DFT results

## Al on In's site with added H near the interface of amorphous Al2O3 on bixbyite In2O3(001), 3.7 Å into the bixbyite In2O3 from interface 1
hybrid DFT (HSE06) results
remark: one site in one model; not checked against measurements
binding energy (positive if bound) relative to interstitial H 7.3 Å into the bixbyite In2O3 (Fermi level at the VBM of bixbyite In2O3): 0.14 eV
binding energy (positive if bound) relative to interstitial H 7.3 Å into the bixbyite In2O3 (Fermi level at mid-gap of bixbyite In2O3): 0.14 eV
binding energy (positive if bound) relative to interstitial H 7.3 Å into the bixbyite In2O3 (Fermi level at the CBM of bixbyite In2O3): 0.14 eV